Q: What does MACE-MPA-0 (machine-learned potential) give for Cu2PdAuSn2 in I4mm (1 + 1 superlattice)?
A: The mean atomic volume is 18.1 A^3/atom.